[optB88-vdW on rev-vdW-DF2 geometries] 4H-SiC(0001) with one OH on every top-layer Si atom, ordered monolayer of the silanetriol C11H27NO3Si (O-H* + R-Si(OH)3 → O-Si(OH)2R* + H2O, R = 11-aminoundecyl), 3.49 × 10¹⁴ molecules/cm², 2 per cell (remark: not checked against measurements; on the hexagonally stacked one of this polytype's two terraces; the silanes aren't cross-linked): ΔE_rxn per molecule (vs uncoated surface + gas, negative if favourable) = -1.81 eV